Calculated properties

We ran LDA on 2H-tungsten diselenide [P6<sub>3</sub>/mmc] (biaxially strained by -3% in the (0001) plane) and found that its electron band mass is 0.35 mₑ. When ordered Ba<sub>0.5</sub>Ca<sub>0.5</sub>FBr [R3m] is calculated with LAK, the electron band mass is 0.48 mₑ. We ran GLLB-SC on MgCd<sub>5</sub>S<sub>6</sub> [P31m] (+2% axial strain in the [0001] direction) and found that its electron band mass is 0.20 mₑ. When Na<sub>2</sub>PtC<sub>2</sub> [P-3m1] is calculated with optB88-vdW, the electron band mass is 0.14 mₑ. When BaAl<sub>2</sub>ZrO<sub>6</sub> [R32] is calculated with PBE+U, the electron band mass is 0.97 mₑ. We ran GGA-PBE on YSc<sub>3</sub>In<sub>2</sub>N<sub>6</sub> [Cm] (-2.25% axial strain in the [100] direction) (remark: doubtful) and found that its electron band mass is 0.37 mₑ. When ordered Mg<sub>0.4</sub>Cd<sub>0.4</sub>Hg<sub>0.2</sub>S [R3m] is calculated with PBE+D3(BJ), the electron band mass is 0.14 mₑ. We ran GGA-PBE on ZrO2 [P42/nmc] (-0.5% uniaxial strain along [001]) and found that its electron band mass is 0.80 mₑ. We ran optB88-vdW on NaFeSn<sub>2</sub>O<sub>6</sub> [C2/c] (remark: not the ground state) and found that its electron band mass is 1.93 mₑ. Experimentally, SiO2 (amorphous) has an electron mass of 0.5 m_e (film, tunnelling effective mass, thermally grown thin oxide, Fowler-Nordheim tunnelling). We ran r²SCAN on ideal beta-cristobalite silica (uniaxial strain ∥ [001]: +3.6%, transverse dimensions constant) and found that its electron band mass is 0.58 mₑ. When ordered Sn<sub>0.125</sub>Si<sub>0.875</sub>C [P3m1] is calculated with GGA-PBE, the electron band mass is 0.39 mₑ. We ran GGA-PBEsol on a sheet of SnO and found that its electron band mass is 0.92 mₑ. We ran GGA-PBEsol on ordered Sn<sub>0.5</sub>Ge<sub>0.5</sub>N [Ima2] and found that its electron band mass is 0.26 mₑ. When Sc<sub>5</sub>AlN<sub>6</sub> [P-6m2] is calculated with GGA-PBEsol, the electron band mass is 0.42 mₑ. We ran GGA-PBEsol on ScCa2BiO6 [P4/mmm] (remark: doubtful: the gap is so narrow that the bands may be inverted) and found that its electron band mass is 0.26 mₑ. We ran optB88-vdW on CuInClBr [Amm2] (remark: doubtful) and found that its electron band mass is 0.39 mₑ. We ran GGA-PBE on SnGeSiN4 [Pm] and found that its electron band mass is 0.26 mₑ. When ordered Sc<sub>0.25</sub>Ga<sub>0.25</sub>Al<sub>0.5</sub>N [P3m1] is calculated with LDA, the electron band mass is 0.88 mₑ. When ordered W<sub>0.5</sub>Mo<sub>0.5</sub>S<sub>2</sub> [P-6m2] is calculated with GLLB-SC, the electron band mass is 0.57 mₑ. We ran LDA on Cu<sub>3</sub>TeS<sub>3</sub>Cl [R3m] (biaxially strained by +1% in the (11-20) plane) and found that its electron band mass is 0.34 mₑ. When ordered HfS<sub>0.5</sub>Se<sub>1.5</sub> [P-3m1] (P-3m1 ordering, 25% unlike pairs) is calculated with PBE+D3(BJ) (remark: doubtful: the gap is so narrow that the bands may be inverted), the electron band mass is 0.44 mₑ. We ran LDA (VWN) on SrMgSeTe [R3m] and found that its electron band mass is 0.15 mₑ. When marcasite-type RuP2 [Pnnm] (+3% uniaxial strain along [100]) is calculated with r²SCAN, the electron band mass is 0.59 mₑ. When buetschliite (K<sub>2</sub>CaC<sub>2</sub>O<sub>6</sub>) (biaxially strained by -3% in the (0001) plane) is calculated with r²SCAN, the electron band mass is 0.77 mₑ. When In4Cl3Br [P4/mmm] is calculated with GGA-PBEsol (remark: doubtful), the electron band mass is 0.13 mₑ. We ran GGA-PBE on delafossite cuprous chromite (remark: not the ground state) and found that its electron band mass is 0.74 mₑ. When K<sub>4</sub>ZnP<sub>2</sub> [C222<sub>1</sub>] (biaxially strained by +3% in the (001) plane) is calculated with GGA-PBEsol, the electron band mass is 0.24 mₑ. We ran GGA-PBEsol on Na3SbO4 [P-43n] (-2% biaxial strain in the (111) plane) and found that its electron band mass is 0.40 mₑ. We ran GGA-PBE on ordered In<sub>0.5</sub>Al<sub>0.5</sub>N [P3m1] (shear strain of +1.2% between the [1-100] and [0001] directions) and found that its electron band mass is 0.12 mₑ. When SrPbZr<sub>2</sub>O<sub>6</sub> [I-42m] (biaxially strained by +3% in the (001) plane) is calculated with GGA-PBEsol (remark: doubtful), the electron band mass is 0.49 mₑ. When Cu3In2GaO6 [P-3m1] is calculated with PBEsol+U, the electron band mass is 0.39 mₑ. We ran GGA-PBE on ordered In<sub>0.5</sub>Ga<sub>0.25</sub>Al<sub>0.25</sub>P [Pmm2] and found that its electron band mass is 0.10 mₑ.